Task: estimate the r²SCAN molecular dynamics result for one impact of a neutral 25 eV Ar atom on Si(100)-(2×1), with one F on each dimer atom (incident along the normal, on a line that passes 1.31 Å from Si 2.5 Å below the top and 0.63 Å from Si 3.9 Å below the top, slab at 0 K, depths below the host's highest atom, negative above it) (remark: one trajectory, not a mean).
Answer: depth coordinate of the projectile at time 524.6 fs 3.61 Å